DFT results

L12 GaFe3, uniaxial [111] strain of -2.25%
functional: r²SCAN+SOC
N(E) within ~0.2 eV of EF: 0.374 states/eV per atom
largest atomic spin magnetic moment: 2.501 μ_B
maximum absolute local orbital moment: 0.046 μ_B
experimental value: unstrained GaFe3 (Fm-3m): ordered moment = 1.5 μB (for Fe, 298 K, site A)

AlCoSr2 in #160, with the lattice vectors of Sr2PdAl
functional: DFT (LDA)
N(E) within ~0.2 eV of EF: 0.955 states/eV per atom
mean Fermi velocity ⟨vF⟩: 3.062 10⁵ m/s

VS2 in P42/mnm, +3.38% shear strain between [001] and [110]
functional: DFT-r2SCAN
N(E) within ~0.2 eV of EF: 0.828 states/eV per atom
strain energy per atom: 4.501 meV atom⁻¹
shear stress: 2.494 GPa

Al5Cu3NiCo in #99
functional: DFT-HSE06
N(E) within ~0.2 eV of EF: 0.143 states/eV per atom
spin polarization around the Fermi energy: 9.57 %
largest atomic spin magnetic moment: 1.154 μ_B

Nb2GaC (niobium gallium carbide) in #166
functional: DFT-HSE06
N(E) within ~0.2 eV of EF: 0.358 states/eV per atom
mean Fermi velocity ⟨vF⟩: 5.849 10⁵ m/s
Hill-averaged shear modulus GH: 77.40 GPa
Hill Young's modulus EH: 202.4 GPa
elastic stiffness c11: 330.0 GPa
elastic stiffness c12: 99.38 GPa

Au4NbCd3 in #123, with the lattice vectors of Mg3NbAu4
functional: HISS
N(E) within ~0.2 eV of EF: 0.342 states/eV per atom

Al2Co5Ti3 in #123
functional: rMS-RPBEl
N(E) within ~0.2 eV of EF: 0.377 states/eV per atom
spin polarization around the Fermi energy: 78.50 %
largest atomic spin magnetic moment: 1.204 μ_B

Ca2Au4GaGe3 in P-4m2, at 4 GPa
functional: DFT-PBEsol
remark: doubtful: the average over energy may be far from the value at the Fermi level itself, and can even change the other way
N(E) within ~0.2 eV of EF: 0.383 states/eV per atom